DFT results

- α-cristobalite SiO2(101) with 4.9 single silanols per nm², surface O atom (bonded to H and Si, and to Hf of the adsorbate; donating an H bond to O; level with the adsorbate-free surface's top heavy atom) beside the adsorbed product of the step O-HfBr3* + H2S → O-HfBr2(SH)* + HBr (earlier: HfBr4 binds at O-H and loses Br as HBr), coverage 0.61 per nm²: r2SCAN on r2SCAN+rVV10 geometries (remark: the product may have lower forms) ground-state q_Bader(O) -1.49 e, Bader charge on core-ionised O, counting the hole's positive charge -0.94 e
- a-Al₂O₃ (7.2 OH/nm²), O atom (bonded to C, and to Al of the surface; accepting an H bond from O) of intact adsorbed acetylacetone (enol), areal coverage of 0.90 per square nanometer: r2SCAN on r2SCAN+rVV10 geometries (remark: one small patch, and a learned potential made the glass; the surface is metastable, as it has a lower form) ground-state q_Bader(O) -1.30 e, Bader charge on core-ionised O, counting the hole's positive charge -0.78 e, ΔN_Bader of the adsorbate (core-hole state minus ground state, overestimates charge transfer) 0.12
- hydroxylated m-HfO₂(1̄11) with terminal and bridging OH coverages of 2.3 and 2.3 nm⁻², surface O atom (bonded to Hf, and to Mo of the adsorbate; 0.7 Å above the adsorbate-free surface's top heavy atom) beside the adsorbed product of the step O-MoF5* + H2O → O-MoF4(OH)* + HF (earlier: MoF6 binds at O-H and loses F as HF), areal coverage of 0.76 per square nanometer: r2SCAN on r2SCAN+rVV10 geometries (remark: the product may have lower forms; less sure, as electrons probably drifted into a level that the hole pulls down) Bader charge on core-ionised O, counting the hole's positive charge -0.58 e
- monoclinic indium gallium zinc oxide [P2/m], Si on the Ga site adjacent to a missing In atom, Ga and Zn ordered in rows, charge -2, on the In site with 6 O at 2.15 to 2.21 Å, atom: O with 1 Si at 1.65 Å and 2 Zn at 2.04 to 2.05 Å, 1.7 Å from the defect: r2SCAN O Bader charge q (ground state) -1.50 e, O Bader charge variation ΔQ with respect to the perfect lattice -0.20 e